Calculated properties

According to r²SCAN, Ni6SrBa (R-3m) has a density of states within about 0.2 eV of the Fermi energy of 0.853 states/eV per atom. According to GGA-PBEsol, ThNa2P2 (P-3m1) has a GH of 31.28 GPa, a Young's modulus (Voigt–Reuss–Hill average) of 77.55 GPa, a single-crystal elastic constant C11 of 109.2 GPa, a single-crystal elastic constant C12 of 33.02 GPa and a single-crystal elastic constant C13 of 30.01 GPa. According to GGA-PBEsol, Al5InSb6 (Pm) (+1% biaxial strain in the (001) plane) has an atomic volume of 30.6 Å³/atom. At the GGA-PBEsol level, WC-type ZrSe shows a density of states within about 0.2 eV of the Fermi energy of 0.112 states/eV per atom, a GH of 79.91 GPa, a Young's modulus (Voigt–Reuss–Hill average) of 199.3 GPa, a single-crystal elastic constant C11 of 189.5 GPa, a single-crystal elastic constant C12 of 80.54 GPa and a single-crystal elastic constant C13 of 102.2 GPa. According to HSE12, Zn2Os2LaC (P4/mmm) (remark: without LO-TO splitting) has an ω_max(Γ) of 527 cm-1. According to r²SCAN, ZrIn4Te4 (P-1) (-1% uniaxial strain along [001]) has an atomic volume of 32.6 Å³/atom. At the EAM (force field) level, Ni2Pd3CoFe2 (R3m) (at 6 GPa) shows an atomic volume of 12.3 Å³/atom. According to r²SCAN, Mo3B2 (P4/mbm) has an enthalpy of formation of -0.39 eV per atom. According to PET-OMAD-S (machine-learned potential), SnIn4Se8 (R3m) (-1.5% uniaxial strain along [1-100]) has an elastic strain energy of 0.600 meV/atom and a uniaxial stress (tension positive) of -0.522 GPa. According to rVV10, Cr2OSBr2 (Pmmn) (at 1.5 GPa) has a largest atomic spin magnetic moment of 2.675 μB. According to r²SCAN, TlK2PO4 (Imm2) (-0.75% biaxial strain in the (001) plane) (remark: doubtful) has an orientationally averaged effective hole mass (harmonic average) of 1.309 m0. At the PET-MAD-S 1.6 (machine-learned potential) level, Sn13C (I-4m2) shows an atomic volume of 32.1 Å³/atom. According to DFT-LDA, Cr3HfC2N2 (C2/m) has a density of states within about 0.2 eV of the Fermi energy of 0.446 states/eV per atom. At the BLYP level, InAgAuPd (F-43m) shows an enthalpy of formation of -0.17 eV per atom. At the MACE-MPA-0 (machine-learned potential) level, Na2CoSnSe4 (I-4) (remark: doubtful: it relaxed to a cell whose proportions differ from the given one's by over 8%) shows a GH of 6.22 GPa, a Young's modulus (Voigt–Reuss–Hill average) of 17.19 GPa, a single-crystal elastic constant C11 of 44.17 GPa, a single-crystal elastic constant C12 of 25.25 GPa, a single-crystal elastic constant C13 of 25.26 GPa and a single-crystal elastic constant C33 of 21.59 GPa. According to LMBJ, BiBaPO6 (P312) has a computed Eg^dir of 2.851 eV.